Calculated properties

Crystal  Space group  Method  Conduction-band effective mass [m_0]
Sr2LiAuO4  No. 123  MS-PBEl  1.02